* Si4BC4S (#156): r²SCAN+rVV10 formation energy -0.3 eV/atom
* Mg2Be2ZrN4 (#166): DFT (r2SCAN) formation energy -1.3 eV/atom
* GdIr4B (#191): DFT (r2SCAN) formation energy -0.5 eV/atom
* BaZn2Ga2 (#139): DFT (r2SCAN) formation energy -0.4 eV/atom
* Ta3Os3Be2Si (P-62m): DFT (r2SCAN) formation energy -0.5 eV/atom
* RhO(OH) (rhodium oxyhydroxide) (#31): DFT (r2SCAN) formation energy -1.0 eV/atom
* CuZr6N3 (R-3m), no spin: rev-vdW-DF2 formation energy -1.2 eV/atom
* Mn4Fe6C (#65): DFT (r2SCAN) formation energy 0.1 eV/atom